DFT results

Within DFT-r2SCAN, Ti2Zr3C4N (Imm2) is found to have an average distance between Zr and its 6 nearest neighbours of 2.289 Å.

In2ZrHfN4 (Imma) was studied in DFT-r2SCAN, where its average distance between Zr and its 6 nearest neighbours equals 2.320 Å.